At the r2SCAN meta-GGA level, SnIF (space group P3m1, no. 156) shows a formation energy of -1.34 eV per atom.
At the HSE06 hybrid DFT level, defect chalcopyrite HgAl2Se4 (space group I-4) shows a calculated band gap of 2.42 eV.
At the r2SCAN meta-GGA level, LuZnF5 (space group I-4, no. 82) shows a calculated density of 4.99 g/cm3 and a cohesive energy (E_coh) of 4.96 eV per atom.
According to HSE06 hybrid DFT, CaBeSiO4 (space group I-4, no. 82) has a calculated band gap of 7.47 eV.